Calculated properties

Calculations on the (010) surface of YC (space group C2/m) (3.5 Å film) with HSE12s yield a computed bandgap of 0.00 eV.
Calculations on rhodium-site silver in cubic ScHfIrRh (space group F-43m) (1 in 8) with DFT (r2SCAN) yield a substitution energy of 1.75 eV.
Calculations on the trigonal Zr6CO2 (10-10) surface (space group P-31m) (14.6 Å film) with r²SCAN+rVV10 (remark: doubtful: it includes the strain energy of another functional's geometry) yield a surface energy per unit area of 1.89 J/m^2.
With DFT (r2SCAN), we obtain for orthorhombic SrPtH4 (space group Immm) a V/N of 12.3 Å³/atom.
With TASK, we obtain for monoclinic Zr4N5 (space group C2/m) a DOS near EF (about ±0.4 eV) of 0.196 states/eV per atom.
Calculations on orthorhombic Cu2CdSiS2Te2 (space group Fmm2) with HSEsol yield a computed bandgap of 1.10 eV.
Calculations on the monoclinic GeSi5 (010) surface (space group P2/c) (10.9 Å film, hydrogen-capped) with DFT-PBEsol (remark: doubtful: the cell's symmetry or starting geometry may have kept it from a lower structure) yield an electron affinity (EA) of 3.83 eV.
Calculations on La8Rh5Co (space group I-4) with hybrid DFT (HSE06) yield a DOS near EF (about ±0.4 eV) of 0.454 states/eV per atom.
Calculations on the orthorhombic ZrRuAl (100) surface (space group Cmcm) (8.2 Å film) with r²SCAN+SOC (remark: doubtful: it includes the strain energy of another functional's geometry) yield a surface energy per unit area of 2.06 J/m^2.
Calculations on zinc-site indium (5-fold site) in tetragonal BaPtZn3 (space group I4mm) (1 in 15) with r²SCAN+SOC yield a DOS near EF (about ±0.4 eV) of 0.492 states/eV per atom.
With DFT-PBEsol, we obtain for the hexagonal La2Zn3Al6 (10-10) surface (space group P-62m) (6.7 Å film) a DOS near EF (about ±0.2 eV) of 0.706 states/eV per atom.
With HISS, we obtain for the monoclinic Sr2Sc2O5 (010) surface (space group C2/m) (8.2 Å film) a computed smallest direct gap of 4.882 eV.
With DFT (r2SCAN), we obtain for Mn3Si (space group Fm-3m) (remark: doubtful: the run may have ended in a false, metastable or unconverged electronic or spin state) an a-axis lattice constant of 5.570 Å. As measured, Mn3Si (Fm-3m) has a = 5.722 Å (DO3).
Calculations on the (110) surface of Fe5Co4Pd (space group P4/m) (9.0 Å film) with r²SCAN+rVV10 (remark: doubtful: it includes the strain energy of another functional's geometry) yield a surface energy per unit area of 3.06 J/m^2.
With MACE-MPA-0 (machine-learned potential), we obtain for neutral antisite aluminum on the germanium sublattice in hexagonal Ca3ZnAl3Ge2 (space group P-62m) (27-atom cell, from the pure elements) a formation energy E_f of 0.99 eV.
Calculations on triclinic La4YSc3O12 (space group P-1) with MACE-MPA-0 (machine-learned potential) yield an enthalpy of formation of -3.67 eV/atom.
Calculations on Y2CoAg (space group P4/mmm) with DFT-PBEsol yield a DOS near EF (about ±0.4 eV) of 0.753 states/eV per atom, a degree of spin polarisation around EF of -3.42 % and a maximum local spin moment of 0.772 Bohr magnetons.
Calculations on the tetragonal SrCuCrAs2 (100) surface (space group I-4m2) (4.0 Å film) with hybrid DFT (HSE06) (remark: doubtful: it includes the strain energy of another functional's geometry) yield a surface energy per unit area of 0.64 J/m^2.
Calculations on a two-dimensional (2D) nanosheet of monoclinic TiSnSe4 (space group C2/m) (4 layers) with rVV10 yield a cleavage energy of 0.43 J/m^2.
Calculations on the orthorhombic La3Bi2Te (010) surface (space group Immm) (9.8 Å film) with DFT-PBEsol yield a surface energy per unit area of 0.52 J/m^2.
Calculations on tetragonal Li2GeF6 (space group P42/mnm) with r²SCAN+rVV10 yield an enthalpy of formation of -3.01 eV/atom.
With DFT-PBEsol, we obtain for tetragonal CoAuSn4 (space group P4/mmm) a V/N of 21.8 Å³/atom.
With DFT (r2SCAN), we obtain for hexagonal MnWN2 (space group P63/mmc) a DOS near EF (about ±0.4 eV) of 0.200 states/eV per atom, a degree of spin polarisation around EF of -9.08 % and a maximum local spin moment of 4.242 Bohr magnetons.
With DFT-PBEsol, we obtain for oxygen-site chlorine (site 4 of 4) in triclinic Na4CoO4 (space group P-1) (1 in 16) (remark: not the ground state) a net spin magnetic moment per cell of 19 Bohr magnetons and a maximum local spin moment of 2.909 Bohr magnetons.
Calculations on silicon-site gallium in trigonal Co2AlSi2 (space group P-3m1) (1 in 18) with BEEF-vdW yield a DOS near EF (about ±0.4 eV) of 0.393 states/eV per atom.
Calculations on orthorhombic RuRh3Al4 (space group Pmmm) with HISS yield a DOS near EF (about ±0.4 eV) of 0.126 states/eV per atom.
With hybrid DFT (HSE06), we obtain for the monoclinic Au3InGaSb (100) surface (space group P21/m) (7.7 Å film) (remark: doubtful) a DOS near EF (about ±0.2 eV) of 0.271 states/eV per atom.
With DFT (r2SCAN), we obtain for Al3Ga5P4As4 (space group P-1) a computed bandgap of 0.00 eV.
Calculations on the tetragonal Zr2TiCu (110) surface (space group P4/mmm) (4.3 Å film) with DFT (r2SCAN) yield an average nearest-neighbor distance ⟨dNN⟩ of 2.637 Å, a z_max − z_min of the slab's atomic positions of 2.221 Å and a shortest interatomic distance of 2.612 Å.
With hybrid DFT (HSE06), we obtain for a neutral hydrogen monovacancy (site 4 of 5) in Engel's salt (KMgH9C2O10) (46-atom cell, from the pure elements) a formation energy E_f of 3.22 eV.
Calculations on a sheet of Sn2ZnO3 (space group Pmmn) (2 layers) with SOGGA yield a VBM depth below vacuum of 4.38 eV.
Calculations on monoclinic HfAu4Hg (space group C2/m) with DFT (r2SCAN) (remark: doubtful: it relaxed to a cell whose proportions differ from the given one's by over 8%) yield a DOS near EF (about ±0.4 eV) of 0.311 states/eV per atom.